Calculated properties

Crystal, Space group, Case, Theory, Result
HfSr₆O₈, Fm3̄m, -, DFT-PBEsol, lowest zone-centre optic mode frequency (negative when imaginary) 67.95 1/cm; direction-averaged optical dielectric constant 3.661; zero-frequency electronic refractive index (directional average) 1.913; ne − no 0.000
4H-SnS₂, -, -, r2SCAN+D3(BJ), lowest zone-centre optic mode frequency (negative when imaginary) 26.53 1/cm
HgZnS2, I-42d, at 4.5 GPa, HISS, lowest zone-centre optic mode frequency (negative when imaginary) 39.37 1/cm
PtTe2, P-3m1, -, PET-OMat-S (machine-learned potential), lowest zone-centre optic mode frequency (negative when imaginary) 109.4 1/cm